Calculations on an interstitial H2 molecule in amorphous In-Ga-Zn oxide (In:Ga:Zn = 10:1:1) (mean over sites beside voids) with HISS + transition-state theory with r2SCAN prefactors (remark: a learned potential made the glass; not checked against measurements) yield a log10(Γ/s⁻¹) for H$_2$ site-to-site hopping via the lowest barrier, q = 0, T = 100 °C of -1.6, a log10(Γ/s⁻¹) for H$_2$ site-to-site hopping via the lowest barrier, q = 0, T = 250 °C of 2.4 and a log10(Γ/s⁻¹) for H$_2$ site-to-site hopping via the lowest barrier, q = 0, T = 400 °C of 4.6.
With DD-PBE0 + transition-state theory with r2SCAN prefactors, we obtain for an O vacancy holding one H in amorphous In-Ga-Zn oxide (In:Ga:Zn = 5:1:3) (mean over sites) (remark: a learned potential made the glass; not checked against measurements; in r2SCAN it would probably ionise first at some sites) a lg(k/s⁻¹) at 100 °C of the lowest-barrier reaction turning metal-bound H into hydroxyl, q = +1 of -3.4, a lg(k/s⁻¹) at 250 °C of the lowest-barrier reaction turning metal-bound H into hydroxyl, q = +1 of 1.3 and a lg(k/s⁻¹) at 400 °C of the lowest-barrier reaction turning metal-bound H into hydroxyl, q = +1 of 4.0.
With HSE06 (relaxed in HSE06) + transition-state theory with r2SCAN prefactors, we obtain for interstitial H in amorphous In-Zn oxide (In:Zn = 1:1) (mean over sites) (remark: a learned potential made the glass; not checked against measurements; only 6 of 28 sites gave a value; in r2SCAN it would probably ionise first at some sites; a larger cell would probably lower r2SCAN's barrier at most sites) a lg(k/s⁻¹) at 100 °C of the lowest-barrier reaction turning metal-bound H into hydroxyl, q = -1 of 2.2, a lg(k/s⁻¹) at 250 °C of the lowest-barrier reaction turning metal-bound H into hydroxyl, q = -1 of 5.3 and a lg(k/s⁻¹) at 400 °C of the lowest-barrier reaction turning metal-bound H into hydroxyl, q = -1 of 7.0.
With r2SCAN + transition-state theory, we obtain for oxygen vacancy in amorphous In–Ga–Zn–O (In:Ga:Zn = 1:2:1) (mean over sites) (remark: a learned potential made the glass; not checked against measurements) a log10 vacancy hopping rate [s⁻¹], lowest-E$_a$ jump, charge +2, 100 °C of 5.4, a log10 vacancy hopping rate [s⁻¹], lowest-E$_a$ jump, charge +2, 250 °C of 7.5 and a log10 vacancy hopping rate [s⁻¹], lowest-E$_a$ jump, charge +2, 400 °C of 8.7.